Computed values

| Formula | Symmetry | Case | Functional | Remark | Formation energy [eV] |
|---|---|---|---|---|---|
| Hf$_3$TaRu$_4$ | No. 123 | neutral missing Ta atom (V$_{\mathrm{Ta}}$), 32-atom cell, from the pure elements | PET-OMAD-S (machine-learned potential) | - | 2.0 |
| Ge$_4$SSe$_3$ | No. 7 | neutral missing Ge atom (V$_{\mathrm{Ge}}$) (site 4 of 4), 32-atom cell, from the pure elements | r2SCAN | doubtful: it includes the strain energy of another functional's geometry | 1.1 |
| CuGa$_4$AlTe$_8$ | No. 111 | neutral Cu-on-Ga antisite (Cu$_{\mathrm{Ga}}$), 28-atom cell, from the pure elements | PET-OMAD-S+D3(BJ) (machine-learned potential) | - | 1.0 |
| Li3TaSSe3 | R3m | neutral S vacancy, 32-atom cell, from the pure elements | WC | doubtful: it includes the strain energy of another functional's geometry | 4.1 |
| RhZn2Ga | P63/mmc | neutral Zn-on-Ga antisite, 32-atom cell, from the pure elements | PET-OMAD-S (machine-learned potential) | - | 0.5 |
| Y3CuAl3Ge2 | P31m | neutral Al-on-Ge antisite, 27-atom cell, from the pure elements | HSE06 | doubtful: it includes the strain energy of another functional's geometry | 0.9 |
| MgCuSi | No. 157 | neutral Cu-on-Si antisite (Cu$_{\mathrm{Si}}$) (next to 6 Cu and 3 Mg), 27-atom cell, from the pure elements | LDA | doubtful: it includes the strain energy of another functional's geometry | -0.1 |
| In2Ga3N5 | Cm | neutral In-on-Ga antisite (site 3 of 3), 30-atom cell, from the pure elements | WC | doubtful: it includes the strain energy of another functional's geometry | 1.2 |
| CsCl-type MnRh | - | neutral missing Mn atom (V$_{\mathrm{Mn}}$), 32-atom cell, Mn-rich | PET-OMat-S (machine-learned potential) | - | 2.1 |
| Co4InS8 | F-43m | neutral Co-on-S antisite (3-fold site), 26-atom cell, from the pure elements | r2SCAN | - | 2.3 |
| Sr$_2$As | No. 139 | neutral native As interstitial (As$_{\mathrm{i}}$), 30-atom cell, As-rich | r2SCAN+D3(BJ) | doubtful: it includes the strain energy of another functional's geometry | -1.2 |
| Bi$_3$SbSTe$_5$ | No. 8 | neutral missing Te atom (V$_{\mathrm{Te}}$) (site 1 of 5), 30-atom cell, from the pure elements | r2SCAN+D3(BJ) | - | 1.8 |
| AuInTe$_2$ | No. 60 | neutral missing Te atom (V$_{\mathrm{Te}}$), 32-atom cell, from the pure elements | rVV10 | - | 1.2 |
| Ca$_5$Mg | No. 189 | neutral missing Mg atom (V$_{\mathrm{Mg}}$), 36-atom cell, Ca-rich | PET-OMat-S (machine-learned potential) | - | 1.1 |
| Sr2Ir4AlGe3 | P-4m2 | neutral Ge vacancy (4-fold site), 30-atom cell, from the pure elements | HSE06 | doubtful: it includes the strain energy of another functional's geometry | 2.8 |
| TaMoFe$_4$ | No. 216 | neutral Fe-on-Ta antisite (Fe$_{\mathrm{Ta}}$), 24-atom cell, from the pure elements | PBEsol | - | 1.0 |
| La$_2$Au$_3$AgAl$_4$ | No. 115 | neutral Ag-on-Au antisite (Ag$_{\mathrm{Au}}$) (5-fold site), 30-atom cell, from the pure elements | r2SCAN | - | 1.3 |
| Pd$_3$Sb$_2$S$_2$ | No. 199 | neutral missing S atom (V$_{\mathrm{S}}$), 28-atom cell, from the pure elements | r2SCAN+SOC | doubtful: it includes the strain energy of another functional's geometry | 1.0 |
| Cu$_2$Cr$_3$SbSe$_8$ | No. 166 | neutral H at an interstitial site (H$_{\mathrm{i}}$), 28-atom cell, from the pure elements | r2SCAN | doubtful: it includes the strain energy of another functional's geometry | 0.9 |
| Mo$_4$S$_5$SeTe$_2$ | No. 6 | neutral missing S atom (V$_{\mathrm{S}}$) (site 2 of 5), 24-atom cell, from the pure elements | MACE-MPA-0+D3(BJ) (machine-learned potential) | - | 3.1 |
| Ag2Cu3NiSn2 | Pm | neutral Cu-on-Ag antisite (next to 2 Ag, 6 Cu and 4 Sn), 32-atom cell, from the pure elements | HSE06 | doubtful: it includes the strain energy of another functional's geometry | -0.3 |
| Ti$_5$C$_3$P$_2$ | No. 166 | neutral missing C atom (V$_{\mathrm{C}}$) (site 1 of 2), 40-atom cell, from the pure elements | r2SCAN | - | 2.6 |
| HfFeRhIn | F-43m | neutral Hf-on-In antisite, 32-atom cell, from the pure elements | PET-OMat-S (machine-learned potential) | - | -1.0 |
| Nb$_2$SC MAX phase | - | neutral He at an interstitial site (He$_{\mathrm{i}}$), 32-atom cell, from the pure elements | PET-OMat-S (machine-learned potential) | - | 2.3 |